{"compound": "Fe5B3O9F", "space_group": "Cm", "method": "PBE+U", "ΔH_f [eV/atom]": -2.17}
{"compound": "PbGe", "space_group": "P63mc", "method": "DFT-PBEsol", "ΔH_f [eV/atom]": 0.29}
{"compound": "In3AlNSb3", "space_group": "Pmm2", "system": "+1% biaxial strain in the (001) plane", "method": "PBE+D3(BJ)", "volume per atom [Å3/atom]": 28.2}
{"compound": "hexagonal Rb3Sb", "space_group": "P63/mmc", "system": "-1.5% uniaxial strain along [1-100]", "method": "DFT-PBEsol", "⟨ε_⊥⟩ [%]": 0.434}
{"compound": "fluorite-type CoSi2", "space_group": "Fm-3m", "method": "optB88-vdW", "C44 [GPa]": 78.56, "Poisson's ratio from the Hill-averaged bulk and shear moduli": 0.328, "polycrystalline longitudinal sound velocity [km s⁻¹]": 7.057, "shear sound speed (polycrystalline) [km s⁻¹]": 3.574, "θ_D^el [K]": 505.9, "experimental value": "C44 = 84 GPa (single crystal, 298 K, ultrasonic), Debye temperature = 510 K"}
{"compound": "KBiHf2O6", "space_group": "Amm2", "method": "DFT-PBE", "largest K–ligand distance in the first coordination shell [angstrom]": 3.621}
{"compound": "defect chalcopyrite CdIn2Se4", "space_group": "I-4", "method": "DFT-PBE", "directionally averaged hole effective mass (harmonic mean) [m₀]": 0.279}
{"compound": "Pb3ZrTi2O9", "space_group": "P4mm", "system": "+0.8% uniaxial strain along [001]", "method": "DFT-PBE", "lattice parameter along the a axis [angstrom]": 3.909, "cell parameter along the c axis [angstrom]": 14.25, "crystallographic density D_x [g/cm^3]": 7.263, "average distance from each atom to its closest neighbor [angstrom]": 2.033, "shortest bond length from Pb to its first coordination sphere [angstrom]": 2.491, "largest Pb–ligand distance in the first coordination shell [angstrom]": 2.513}